{"compound": "Ge2Al2Se5", "space_group": "P-3m1", "method": "r²SCAN", "D(E) averaged from about 0.2 eV below to about 0.2 eV above EF [states/eV per atom]": 0.021}